Simulation summary

interstitial O near the interface of SiO2 on Si0.5Ge0.5(001) strained to Si, 0.1 Å into the Si0.5Ge0.5 from interface 1, bonded to 2 Si at charge 0, bonded to 2 Si at charge -2 | HSE06 (remark: one site in one model; a metastable level; its rebonding leaves an atom further out short of a bond; this method missed its lab check) | (-1/-2) charge transition level above the VBM of Si0.5Ge0.5: 0.42 eV | E_CBM(Si0.5Ge0.5) − ε(-1/-2): 0.31 eV | defect level (-1/-2) above EV of a-SiO2: 4.42 eV | conduction band minimum of amorphous SiO2 minus the (-1/-2) charge transition level: 3.06 eV